Simulation summary

DFT (PBEsol) predicts that a B-on-O substitution in Zr₃O [#167] (site fraction 1/8) has a substitution energy of 5.46 eV.